rhombohedral Zr2Hf3N5 (R-3m, no. 166), -2% uniaxial strain along [1-100]
functional: r2SCAN
length of lattice vector c: 39.75 Å
density: 11.25 g/cm³
mean distance to the closest neighbouring atom: 2.230 Å
minimum first-shell distance around Zr: 2.299 Å
maximum first-shell bond length around zirconium: 2.324 Å
average Poisson strain: 0.574 %